First-principles data

According to DFT-HSE06, the (110) surface plane of Sr₃MgIn₂ (#123) (11.5 Å slab) (remark: doubtful: it includes the strain energy of another functional's geometry) has a surface energy γ of 0.52 J/m². At the SevenNet-l3i5 (machine-learned potential) level, the (100) surface plane of YFeB (#129) (7.0 Å slab) shows a surface energy γ of 1.48 J/m². According to DFT-r2SCAN, the (010) surface plane of La₃PAs₂ (#71) (12.1 Å slab) has a surface energy γ of 0.64 J/m². According to rev-vdW-DF2, the (110) surface plane of LaRhGe (#109) (4.6 Å slab) (remark: doubtful: it includes the strain energy of another functional's geometry) has a surface energy γ of 1.20 J/m². At the DFT-r2SCAN level, the (010) surface plane of Ag₂CuAl₂ (#44) (7.5 Å slab) shows a surface energy γ of 1.26 J/m². At the DFT-PBEsol level, the (100) surface plane of Cu₂ZnO₃ (#59) (5.9 Å slab) shows a surface energy γ of 1.01 J/m². According to DFT-PBEsol, the (100) surface plane of Ta₄Rh₅ (#139) (4.2 Å slab) has a surface energy γ of 3.09 J/m². At the DFT-HSE06 level, the (100) surface plane of NpOs₂Si₂ (#139) (6.2 Å slab) (remark: doubtful: it includes the strain energy of another functional's geometry) shows a surface energy γ of 2.57 J/m².